Computed values

* wurtzite AlN, point defect Si_N, charge-state-specific ground-state geometry: hybrid DFT (HSE06) (remark: not checked against measurements) V_rel (q = -1, E_F = VBM) 19.7 Å³, relaxation volume in charge state -1 with the Fermi level at the conduction band minimum 12.7 Å³, dΔE_f/dε for (001) in-plane biaxial strain (positive in tension), q = -1, ε_F = 0 at the VBM -499 meV/%, dE^f/dε under [100] uniaxial tension, charge state -1, E_F = E_V -177 meV/%
* gas-phase ligand-exchange reaction RhF6 + AlCl3 → RhClF5 + AlCl2F: PBE0-D3(BJ)//ωB97X-D3(BJ) (remark: not checked against measurements; a lower saddle may exist) transition-state enthalpy at 298 K (relative to the separated reactants, quartet path, step 1 of 2) -177.7 kJ/mol
* oxygen–lanthanum neutral-atom pair in isolation, spin-polarized (unrestricted), lowest state found: scalar-relativistic r2SCAN total spin squared ⟨S²⟩ at an interatomic distance of 0.2 Å 0.75, total spin squared ⟨S²⟩ at an interatomic distance of 0.25 Å 0.75, total spin squared ⟨S²⟩ at an interatomic distance of 0.3 Å 0.75, total spin squared ⟨S²⟩ at an interatomic distance of 0.4 Å 3.76, total spin squared ⟨S²⟩ at an interatomic distance of 0.45 Å 3.76, total spin squared ⟨S²⟩ at an interatomic distance of 0.5 Å 3.77
* a-Ga-Zn-O (cation ratio Ga:Zn = 1:5), O atom (bonded to 1 Ga and 2 Zn; 4.00 Å from the defect) at interstitial H (charge +1; as a hydroxyl; nearest metals Zn at 2.4 Å, Zn at 2.6 Å, Zn at 2.6 Å, Zn at 3.0 Å and Ga at 3.0 Å): DFT (r2SCAN) (remark: not checked against measurements; a learned potential made the glass; without the cell's charged background, about 0.2 eV higher per unit of positive charge; with the core hole its sign may differ) initial-state ΔBE(O 1s) vs. the O mean in the defect-free film -0.41 eV, initial-state contribution to the O 1s binding energy shift, referenced to the same atom with no defect present 0.21 eV
* amorphous In-Ga-Zn-O (In:Ga:Zn = 4:1:1), O atom (bonded to 3 In and 1 Zn at 2.08 to 2.21 Å), non-defective cell, melt-quench realization 3: LAK on r2SCAN geometries (remark: such values missed their lab check; a learned potential made the glass) NQCC C_Q for ¹⁷O 2.25 MHz
* gaseous ZnMe(GeH3), name: (germyl)(methyl)zinc: B2GP-PLYP-D3(BJ)//ωB97X-D3(BJ) (remark: not checked against measurements) vertical IE 9.04 eV, adiabatic ionization potential 8.49 eV, electron affinity E(optimized neutral) − E(optimized anion) -0.03 eV, anion vertical electron detachment energy (VEDE) 0.72 eV
* the reaction MoO2(C2H4)I* → MoO2I* + C2H4* on Mo(110): rev-vdW-DF2 stretched Mo-C bond length in the TS geometry (bond breaking) 3.53 angstrom, rigid-slab imaginary frequency at the first-order saddle point, given as a positive number 78 1/cm, net Bader charge on the adsorbate in the activated complex -2.64 e, ZPE correction to the forward barrier 0.00 eV
* amorphous In-Ga-Zn oxide (In:Ga:Zn = 1:1:2), Ga atom (neighbours O at 1.81, 1.85 and 1.85 Å; nearest metal Ga at 3.06 Å; 1.88 Å from the defect) with the most spin in its sphere at an O vacancy (charge +1; the missing O was bonded to 2 Ga and 1 Zn; nearest metals Ga at 1.9 Å, Zn at 2.6 Å, Ga at 2.9 Å, Zn at 3.1 Å and Zn at 3.2 Å): LAK on r2SCAN geometries (remark: not checked against measurements; a learned potential made the glass; the isotropic part lacks core polarization; this form is never the stable one in HSE06) Ga-69 isotropic HFCC 2077 MHz, ⁶⁹Ga principal HFCC (smallest in magnitude) 2002 MHz, ⁶⁹Ga HFC tensor principal value of intermediate magnitude 2003 MHz, largest-magnitude principal value of the ⁶⁹Ga hyperfine tensor 2227 MHz
* aqueous oxidation of the Si-H bond of Si-H on the dimer of a nine-atom cage cut from Si(100) and capped with H (a cluster model of silicon) by peracetic acid, oxidation by a one-step mechanism, 1 mol dm⁻³ etchant, 3 explicit water molecules added: r2SCAN-D4/SMD//B3LYP-D4 (remark: this method missed its lab check; B3LYP-D4 and ωB97M-V disagree, so the saddle may be misplaced) Gibbs free energy of activation ΔG‡ at 25 °C for the greatest climb from the reactants or any previously reached minimum 71.2 kJ/mol, base-10 logarithm of the per-bond Eyring rate in s⁻¹ at 25 °C and an etchant concentration of 1 mol L⁻¹ 0.3
* c-In2O3, N_O–N_O pair, charge +3, spin 1/2, about C1 symmetry, nucleus: In with 5 O at 2.09 to 2.20 Å and 1 N at 2.45 Å, 2.45 Å from the atom with the most spin: DD-PBE0 on HSE06 geometries (remark: the isotropic part lacks core polarization) ¹¹⁵In isotropic hyperfine constant 84.2 MHz, axial component of the ¹¹⁵In hyperfine tensor, (A∥ − a_iso)/2 17.1 MHz
* O-site vacancy in an amorphous InGaZnO4 model cooled at 3 K/ps, mean for 5 oxygen sites, each surrounded by 1 In, 1 Ga and 2 Zn: hybrid DFT (HSE06) (remark: a learned potential made the glass; not checked against measurements) lowest single-hop migration barrier of the vacancy in charge state +2 0.57 eV
* NH2/NH-terminated amorphous Si3N4 (4.3 NH2/nm², 4.3 NH/nm²), reaction N-H* + HfCp2Me2 → N-Hf(C5H5)2Me* + CH4 (HfCp2Me2 = bis(cyclopentadienyl)dimethylhafnium) at a full inhibitor layer of butanal (bound by butanal → C4H8O*; 0.9 per nm²), cell footprint 1.16 nm², gas pressure set to 10 Pa: transition-state theory on rev-vdW-DF2//r2SCAN+rVV10 (remark: not checked against measurements; its edge-sharing tetrahedra may be unusually reactive; one patch of a glass that a learned potential made; the slab has a lower form; with estimated vibrations) log10 of the net rate per site in s⁻¹ at 150 °C, ignoring competing reactions -4.8, log10 of the net rate per site in s⁻¹ at 250 °C, ignoring competing reactions -4.5, log10 of the net rate per site in s⁻¹ at 350 °C, ignoring competing reactions -4.2
* a-In-Ga-O (cation ratio In:Ga = 1:5), O atom (bonded to 3 Ga; 2.81 Å from the defect) (the lower in shift of 2 such) at interstitial H (charge +1; as a hydroxyl; nearest metals Ga at 2.5 Å, Ga at 2.5 Å, Ga at 2.7 Å, Ga at 2.8 Å and Ga at 3.1 Å): DFT (r2SCAN) (remark: not checked against measurements; a learned potential made the glass; without the cell's charged background, about 0.2 eV higher per unit of positive charge; with the core hole its sign may differ) initial-state ΔBE(O 1s) vs. the O mean in the defect-free film 0.11 eV, initial-state contribution to the O 1s binding energy shift, referenced to the same atom with no defect present 0.09 eV
* gaseous CH3CH2CH(CH3)NH: ωB97M-V//ωB97X-D3(BJ) (remark: not checked against measurements) electron affinity E(optimized neutral) − E(optimized anion) 0.75 eV
* amorphous HfO2 with 6.7 OH per nm², butanethiol adsorbed, 1.19 nm² cell: optB88-vdW//r2SCAN+rVV10 (remark: not checked against measurements; one patch of a glass that a learned potential made) adsorption energy for molecular (undissociated) adsorption, negative if favorable -1.17 eV
* the reactant complex of the gas-phase protolysis MoO2Cl2 + HN(CH3)2 → MoO2(N(CH3)2)Cl + HCl, singlet: ωB97M-V//ωB97X-D3(BJ) (remark: not checked against measurements) H_rel (298 K, separated reactants as zero) -92.8 kJ/mol
* Si dangling bond (backed by two N and one O) with added H near the interface of Si4O5N2 on Si(001), within non-crystalline Si4O5N2, 4.1 Å from interface no. 1: DFT (r2SCAN) (remark: one site in one model; this method missed its lab check) d(Si-H), q = 0 1.465 angstrom, harmonic Si–H stretching wavenumber in charge state 0 2306 1/cm, anharmonic Si-H stretch wavenumber, charge state 0 2239 1/cm, harmonic ν(Si-D) at q = 0 1659 1/cm, anharmonic fundamental Si–²H stretch wavenumber, charge state 0 1624 1/cm
* AlBrI3(ads) → AlBrI2(ads) + I(ads) on Al3Sc(111) with mixed Al/Sc termination: rev-vdW-DF2 stretched Al-I bond length in the TS geometry (bond breaking) 2.75 angstrom, rigid-slab imaginary frequency at the first-order saddle point, given as a positive number 58 1/cm, net Bader charge on the adsorbate in the activated complex -0.84 e, ZPE correction to the forward barrier -0.01 eV
* gas-phase reaction BMe2(O2CH) → BHMe2 + CO2: transition-state theory on ωB97M(2)//PBE0-D3(BJ) (remark: not checked against measurements) log10[k∞(200 °C)/s⁻¹] -2.2, log10[k∞(300 °C)/s⁻¹] 0.6, log10[k∞(400 °C)/s⁻¹] 2.6
* beta-Ga2O3 (space group C2/m), V_Ga–Ge_Ga pair, in the lowest-energy configuration along its migration path: DFT (r2SCAN) (remark: not checked against measurements) V_rel (q = -2, E_F = VBM) 0.2 Å³, relaxation volume in charge state -2 with the Fermi level at the conduction band minimum -14.3 Å³
* CO2 adsorbed on Si(100)-(2×1), with one Cl on each dimer atom, coverage 0.85 per nm², intact: rev-vdW-DF2//r2SCAN+rVV10 (remark: not checked against measurements) E_ads (negative for stable adsorption) -0.12 eV
* gaseous 4-methylamino-3-penten-2-one (Hacnac), C atom (bonded to O and 2 C), single molecule in vacuum: r2SCAN on r2SCAN+rVV10 geometries Bader effective charge of carbon in the ground state 0.89 e, net Bader charge of the core-ionized carbon atom, core-hole charge included -0.29 e
* amorphous In-Ga-Zn oxide (In:Ga:Zn = 2:1:1), In atom (bonded to 4 O; to 5 O without the defect; 3.56 Å from the defect) at interstitial H (charge -1; as a hydroxyl; nearest metals In at 2.6 Å, In at 2.6 Å, Ga at 2.6 Å, In at 3.0 Å and In at 3.1 Å): DFT (r2SCAN) (remark: such values missed their lab check, which had only other elements; a learned potential made the glass; it may ionize in a larger cell; metals trap two of the electrons, and in HSE06 such forms are almost never as stable as charge +1; includes a lasting rearrangement of the glass) ¹¹⁵In C_Q -325 MHz, η_Q 0.15
* reaction Ru(EtCp)2* → Ru(EtCp)* + (EtCp)* on Ru(10-15): harmonic transition-state theory on r2SCAN+rVV10//rev-vdW-DF2 (remark: the same calculation in rev-vdW-DF2 missed its lab check on barriers) log10 of the forward rate constant in s⁻¹ at 200 °C 11.6, log10 of the forward rate constant in s⁻¹ at 300 °C 11.8, log10 of the forward rate constant in s⁻¹ at 400 °C 11.9, log10 of the reverse rate constant in s⁻¹ at 300 °C, per site at unit coverages -8.2, log10 of the probability of reaction per surface impingement from the gas at 300 °C 0.0